Computed values

C4H12CdI2N4S4 [Fdd2, #43] was studied in DFT-LDA, where its calculated band-gap energy equals 2.3 eV. Within MS2, C15 ZrFe2 [Fd-3m] is found to have a calculated band-gap energy of 0.0 eV. Within SevenNet-0 (machine-learned potential), intermetallic NiPt2Al4 [C2/m, #12] (remark: without LO-TO splitting) is found to have a highest Γ-point phonon frequency of 353 cm⁻¹. Within DFT (PBEsol), intermetallic RhAgRu6 [P2/m, #10] (remark: without LO-TO splitting) is found to have a highest Γ-point phonon frequency of 263 cm⁻¹. intermetallic TiCo8 [I4/mmm, #139] was studied in PBEsol+DMFT, where its calculated band-gap energy equals 0.0 eV. Within DFT-LDA, intermetallic MnRu2PtNi4 [P4/mmm, #123] (remark: without LO-TO splitting) is found to have a highest Γ-point phonon frequency of 262 cm⁻¹. Within optB88-vdW, Sc2SeTe2 [R-3m] is found to have a formation enthalpy of -1.5 eV atom⁻¹. Cs3ReO4 (cesium rhenium oxide) [I-42m, #121] was studied in MACE-MPA-0+D3(BJ) (machine-learned potential) (remark: doubtful: it relaxed to a cell whose proportions differ from the given one's by over 8%), where its lowest zone-center optical phonon frequency (negative if imaginary) equals 30.39 cm⁻¹.